Within r²SCAN, Y2Ru3Si [No. 194] is found to have a shortest Ru–Si bond length of 2.60 Å and a shortest Y–Ru bond length of 3.01 Å. HfPd2Au2 [No. 12] was studied in r²SCAN, where its imaginary dielectric function ε2 (interband only) at 3 eV equals 15 and its imaginary dielectric function ε2 (interband only) at 5 eV equals 9.1. CaCr2O(PO4)2 [Pnma] was studied in r2SCAN+U, where its shortest P–O bond length equals 1.49 Å, its shortest Cr–O bond length equals 1.89 Å and its shortest Ca–O bond length equals 2.31 Å. Within r2SCAN+rVV10, Sr8ON4 [F-43m] is found to have a me* of 0.83 m₀. Within r2SCAN+rVV10, Rb4SrBr6 [No. 167] is found to have an average volume per atom of 37.8 Å³/atom. Nb14MoZn [P4/mmm] was studied in r²SCAN, where its orbital-resolved DOS at EF for Nb 4d (eV⁻¹ per Nb atom) equals 1.00, its orbital-resolved DOS at EF for Mo 4d (eV⁻¹ per Mo atom) equals 0.72 and its orbital-resolved DOS at EF for Zn 3d (eV⁻¹ per Zn atom) equals 0.041. GdRh [Pm-3m] was studied in r²SCAN, where its ΔEf equals -0.78 eV atom⁻¹. In experiments on it, the formation enthalpy is -140 kJ/mol (298 K, high temperature calorimetry). Within r²SCAN, PbZn2F6 [No. 162] is found to have a mean atoms-in-molecules (AIM) basin volume for Pb of 22.3 Å3, a mean atoms-in-molecules (AIM) basin volume for Zn of 8.6 Å3 and a mean atoms-in-molecules (AIM) basin volume for F of 15.0 Å3. Within r2SCAN+rVV10, La8CoIr3 [No. 166] is found to have a ΔEf of -0.45 eV atom⁻¹. Within r²SCAN, Y2RhPt9 [No. 123] is found to have a plasma frequency of 3.72 eV, a square root of the mean-square Fermi velocity of 3.22 ×10⁵ m/s, a ρλ of 13.6 ×10⁻¹⁶ Ω m², a lowest Drude plasma frequency of 2.31 eV, a highest plasma frequency ωp in any direction of 4.26 eV and a resistivity–mean free path product along the best axis of 10.9 ×10⁻¹⁶ Ω m². Within r2SCAN+U, RaCe2VO5 [No. 71] is found to have an E_hull of 9 meV per atom and a mass per unit volume of 7.55 g/cm^3. K2Cu2HfSe4 [No. 12] was studied in r²SCAN, where its K 3p orbital occupancy per atom equals 6.0, its occupied K 3p band center relative to the valence band maximum equals -14.97 eV, its Cu 3d orbital occupancy per atom equals 9.8, its occupied Cu 3d band center relative to the valence band maximum equals -2.39 eV, its Hf 5d orbital occupancy per atom equals 2.7 and its Se 4p orbital occupancy per atom equals 4.9. Within r²SCAN, Nb3Ni3Rh2 [No. 47] is found to have a Fermi-level density of states of 0.81 per eV per atom. Within r2SCAN+rVV10 shifted to the HSE06 gap, Cu2MnSnTe2Se2 [C2] is found to have an index of refraction along b at a wavelength of 589 nm of 3.05, a refractive index (589 nm, 25° from c) of 3.13 and a refractive index at 589 nm in a direction 51° from the a axis of 3.50. Within r²SCAN, Mg2In2Sn3 [No. 65] is found to have an absorption cross section per particle volume (C_abs/V) for a small sphere immersed in water, 400 to 700 nm of 5.0 μm²/μm³ and an absorption cross section per particle volume (C_abs/V) for a small sphere immersed in water, 700 to 1350 nm of 1.4 μm²/μm³. K2CaZn2O4 [No. 12] was studied in HSE, where its computed minimum vertical gap between the valence and conduction bands equals 3.53 eV and its computed electronic band gap Eg with SOC included equals 3.51 eV. Within HSE, Na2Mn2Cl7 [No. 12] is found to have a maximum absolute site-projected moment within Mn spheres of 4.08 μB. Within r²SCAN, LaPd2SiP [I4mm] is found to have an average QTAIM charge of La of 1.61 e, an average QTAIM charge of Pd of -0.51 e, an average QTAIM charge of Si of 0.49 e and an average QTAIM charge of P of -1.07 e. Within HSE, Sn2(SO4)3 [No. 148] is found to have a computed minimum vertical gap between the valence and conduction bands of 4.65 eV, a computed electronic band gap Eg with SOC included of 4.65 eV and a computed direct band gap with SOC of 4.65 eV. Within r²SCAN, CuCrRuO6 [No. 163] is found to have a shortest Cr–O bond length of 1.88 Å, a shortest Ru–O bond length of 1.93 Å and a shortest Cu–O bond length of 2.05 Å. Within r²SCAN, HfIn2Ga [No. 139] is found to have a shortest Hf–Ga bond length of 2.89 Å and a dNN(In–In) of 2.89 Å. Within r²SCAN, Sr2RhPd3Ge4 [No. 115] is found to have a shortest Pd–Ge bond length of 2.51 Å, a shortest Rh–Ge bond length of 2.51 Å and a shortest Sr–Pd bond length of 3.28 Å. Within r²SCAN, La2Pd4AgSi3 [No. 115] is found to have a bulk modulus K of 123 GPa. Within r²SCAN, Fe3Co [No. 65] is found to have an imaginary dielectric function ε2 (interband only) at 0.5 eV of 23, an imaginary dielectric function ε2 (interband only) at 0.75 eV of 18, an imaginary dielectric function ε2 (interband only) at 1 eV of 22, an imaginary dielectric function ε2 (interband only) at 1.25 eV of 22, an imaginary dielectric function ε2 (interband only) at 1.5 eV of 21 and an imaginary dielectric function ε2 (interband only) at 2 eV of 20.